Computed values

the gas-phase reaction SnH3(NCO) → SnH2 + HNCO; transition-state theory on CCSD(T)//PBE0-D3(BJ) (remark: not checked against measurements); log10 of the high-pressure rate constant in s⁻¹ (200 °C): -10.8; log10 of the high-pressure rate constant in s⁻¹ (300 °C): -6.6; log10 of the high-pressure rate constant in s⁻¹ (400 °C): -3.6
the gas-phase reaction TiHCl3 → TiCl2 + HCl; transition-state theory on ωB97M(2)//PBE0-D3(BJ) (remark: not checked against measurements; the products need a change of spin); log10 of the high-pressure rate constant in s⁻¹ (200 °C): -11.1; log10 of the high-pressure rate constant in s⁻¹ (300 °C): -6.7; log10 of the high-pressure rate constant in s⁻¹ (400 °C): -3.6